First-principles data

According to r2SCAN+D3(BJ)-ATM, the (010) surface plane of Ba2RuO2Se2 [C2/m, no. 12] (8.0 Å film) has a magnetic moment of 0.3 μB per atom.